Calculated properties

r2SCAN+rVV10 predicts that BrIrLa (P-3m1, no. 164) has an E_f of -1.46 eV per atom.
r2SCAN+U+rVV10 gives Fe2(NH3)10OCl4·8NH3 (P-1, no. 2) a total magnetic moment per atom of 0.00 Bohr magnetons per atom.
r2SCAN shifted to the HSE06 gap predicts that ordered Hf0.5Ti0.5O2 (P2_12_12, no. 18) has a direct optical absorption onset E_onset at 1 μm⁻¹ of 4.39 eV, a theoretical optical absorption onset relative to Eg of 0.05 eV, a direct optical absorption onset E_onset at 10 μm⁻¹ of 4.68 eV, an α_direct at λ = 589 nm of 0.00 per μm and an ideal PCE at 0.5 μm absorber thickness (direct transitions only) of 0.0 %.
r²SCAN gives Ag2Al2Ga (P-3m1, no. 164) a V/N of 16.7 Å³/atom.